Computed values

Task: estimate the PET-OMat-S (machine-learned potential) result for monoclinic magnesium cadmium zinc selenide Mg3Cd2ZnSe6 [Cm, monoclinic].
Answer: E_f -0.94 eV per atom

Task: estimate the GGA-PBEsol result for cubic Al4Sb3N [P-43m, cubic].
Answer: E_f -0.17 eV per atom

Task: estimate the GGA-PBE result for tetragonal MoO2.
Answer: E_f -1.76 eV per atom
Experiment gives MoO2 (P42/mnm) a formation enthalpy of -130 kcal/mol (tetragonal, TiO2 type, 298 K).

Q: What does PET-MAD-S 1.6 (machine-learned potential) give for CuPt-ordered In0.5Ga0.5P?
A: The E_f is -0.41 eV per atom.